First-principles data

| Compound | Space group | System | Functional | Remark | Result |
|---|---|---|---|---|---|
| orthorhombic CaPdSn2(010) surface | Cmcm | top layer Ca, then 2 Sn | r²SCAN | - | vacuum work function 3.00 eV |
| low quartz (SiO2) | - | K interstitial defect complexed with a S atom occupying an O lattice site | r²SCAN | S_O–K_i(+2) is lower with its parts further apart | pairing energy ((S(O)-K(i))•• from S(O)• + K(i)•, positive means attraction) -0.97 eV |
| polar orthorhombic ZrO2 | - | Ba atom occupying a Zr lattice site | r2SCAN with HSE06 band edges | - | (2-/0) charge transition level above the VBM 1.53 eV; (2-/0) charge transition level below the CBM 3.96 eV |
| tetragonal Lu2Ge2O7 | P4_12_12 | neutral vacancy on the O sublattice, lattice site 4a (0.8 0.8 0), μ_O at the O-rich limit | r²SCAN | - | ΔEf 3.70 eV |
| HfZrO4 | Pc | La on Hf's site next to W on Hf's site, an ordered alloy | HSE | some electrons of La_Hf–W_Hf(-5) may be the host's own; La_Hf–W_Hf(-5) may not be converged; some electrons of W_Hf(-4) may be the host's own | pairing energy ((La(Hf)-W(Hf))′′′′′ from La(Hf)′ + W(Hf)′′′′, positive means attraction) 0.06 eV |
| HfRuSb | F-43m | (111) surface, ending in Sb over Ru and, on the other side, ending in Hf over Ru | r²SCAN | - | mean surface excess energy per unit area 1.49 J m-2; mean tensile surface stress τ (in-plane average) 0.7 N/m |
| tetragonal PtS | P4_2/m | Cu interstitial defect | r2SCAN with HSE06 band edges | - | (0/+) charge transition level above the VBM 1.21 eV; (0/+) charge transition level below the CBM 0.04 eV |
| Sc2Cr4Al3C3 | C2/c | (20-1) surface, ending in Cr over C and Cr and, on the other side, ending in Cr over C and Sc | r²SCAN | - | mean surface excess energy per unit area 2.31 J m-2; mean tensile surface stress τ (in-plane average) 0.5 N/m |
| hexagonal La2RhAl3(0001) surface | P6_3/mmc | top layer Rh, then La and, on the other side, top layer La, then 3 Al | r²SCAN | - | mean surface excess energy per unit area 1.38 J m-2; mean tensile surface stress τ (in-plane average) 2.7 N/m |
| trigonal NiSnTeO6(0001) surface | P-31c | top layer half a layer of NiTe, then 3 O | r2SCAN+U | - | surface formation energy 1.85 J m-2 |
| cubic GaAl3Sb4 | P-43m | vacancy on the Ga sublattice | r2SCAN+rVV10 with HSE06 band edges | further charges may be stable | number of unpaired electrons in the +3 charge state 0.00; number of unpaired electrons in the 0 charge state 1; number of unpaired electrons in the -1 charge state 2; number of unpaired electrons in the -2 charge state 1; number of unpaired electrons in the -3 charge state 0.00 |
| Nd7S6Cl9 | P2/c | (311) surface, ending in Cl over Cl, Cl and S2Cl2 | r2SCAN+rVV10 | - | surface relaxation Δz of the outer Cl atoms (relative to the slab center, outward positive) 0.00 Å |
| La4Ni2Zn3 | P2/m | (100) surface, ending in half a plane of Zn over La | r²SCAN | - | vacuum work function 2.67 eV |
| KCaF3 | Pnma | S on F's site, site 8d at 0.21 0.54 0.71 | r2SCAN with HSE06 band edges | further charges may be stable | full width at half maximum of the emission band at 300 K for hole capture at charge -1 0.68 eV |
| LaNb3O9 | P21/m | (10-2) surface, ending in 2 O over 2 O and LaO | r²SCAN | - | surface relaxation Δz of the outer O atoms (relative to the slab center, outward positive) -0.08 Å |
| Ta2VF12 | P-1 | (011) surface, ending in F over F and F | r2SCAN+U+rVV10 | - | theoretical Eg(surface) 2.05 eV |
| monoclinic Hf3N4 | C2/m | Sc atom occupying a Hf lattice site, crystallographic site 4i, (x, y, z) = (0.23, 0, 0.73) | r2SCAN with HSE06 band edges | - | (-/0) charge transition level above the VBM 0.01 eV; (-/0) charge transition level below the CBM 1.88 eV |
| triclinic Gd3(BO3)S3(001) surface | P-1 | top layer S, then S and Gd | r²SCAN | - | half the trace of the surface stress tensor (tensile positive) 2.7 N/m |
| rhombohedral KTbS2 | R-3m | antisite K on the Tb sublattice | r2SCAN+rVV10 with HSE06 band edges | further charges may be stable | non-4f unpaired-electron count for net charge -1 1; non-4f unpaired-electron count for net charge -2 0.00 |
| 2H-WS2 | - | N atom occupying a S lattice site complexed with a Mo atom occupying a W lattice site | HSE | - | pairing energy (p-type limit, EF = Ev, positive means attraction) -0.08 eV; pairing energy (EF = Ev + Eg/2, positive means attraction) -0.09 eV; pairing energy (n-type limit, EF = Ec, positive means attraction) -0.09 eV; pairing energy (neutral pair from neutral constituents, positive means attraction) -0.08 eV |
| orthorhombic Zr2SeS3(001) surface | Pmn2_1 | top layer Se, then S, from the bulk band edges | r2SCAN+rVV10 | - | electron affinity χ 5.41 eV |
| trigonal PtP2O6F2(0001) surface | P-3 | top layer F, then P, from the bulk band edges | HSE | - | ionization potential 9.04 eV |
| Sr1.5Ba1.5V2O8 | R-3m | chemically disordered alloy | HSE | - | theoretical E_gap 5.33 eV |
| rhombohedral GaAlP2 | R3m | Si atom occupying an Al lattice site, growth conditions most conducive to defect formation | r2SCAN with HSE06 band edges | - | charge-state +1 formation energy (EF at the VB maximum) -1.09 eV; charge-state 0 formation energy (EF at the VB maximum) 1.12 eV; charge-state -1 formation energy (EF at the VB maximum) 3.79 eV |
| monoclinic SiSeS | C2/m | N atom occupying a Se lattice site | r2SCAN+rVV10 with HSE06 band edges | further charges may be stable | (-/0) charge transition level above the VBM 1.41 eV; (-/0) charge transition level below the CBM 1.73 eV |
| monoclinic HfO2 | P2_1/c | Zr atom occupying a Hf lattice site complexed with a Si atom occupying a Hf lattice site | HSE | some electrons of Si_Hf–Zr_Hf(-2) may be the host's own; some electrons of Si_Hf(-2) may be the host's own | pairing energy (n-type limit, EF = Ec, positive means attraction) -0.07 eV |
| orthorhombic BiO(IO3) | Pca2_1 | Zr atom occupying a Bi lattice site | r2SCAN+rVV10 with HSE06 band edges | - | (-/+) charge transition level above the VBM 2.32 eV; (-/+) charge transition level below the CBM 1.22 eV |
| triclinic Li4WO5 | P-1 | vacancy on the Li sublattice, 1f position, fractional coordinates 0.5, 0, 0.5 | HSE | further charges may be stable | (-/+) charge transition level above the VBM 1.00 eV; (-/+) charge transition level below the CBM 4.06 eV |
| rhombohedral Ba4HfO6 | R-3c | Ba vacancy (V(Ba)) diffusion, ion charge: 2, path: the easiest | r2SCAN on a learned potential's paths | - | migration energy barrier 1.85 eV |
| monoclinic Rb2Na3ReO6 | C2/m | antisite Na on the Rb sublattice, growth conditions most conducive to defect formation | r2SCAN with HSE06 band edges | - | charge-state +2 formation energy (EF at the VB maximum) -1.84 eV; charge-state +1 formation energy (EF at the VB maximum) -1.24 eV; charge-state 0 formation energy (EF at the VB maximum) -0.02 eV; charge-state -1 formation energy (EF at the VB maximum) 3.67 eV |
| cubic Fe5Al8 | I-43m | dilute P impurity | r²SCAN | it replaces Al; with a chemical potential of -0.25 eV for the replaced atom | enthalpy of solution from the pure element 0.08 eV |
| orthorhombic Ag2SnTe2Se | Cmc2_1 | vacancy on the Te sublattice, growth conditions most conducive to defect formation | r2SCAN+rVV10 with HSE06 band edges | further charges may be stable | charge-state 0 formation energy (EF at the VB maximum) 0.97 eV |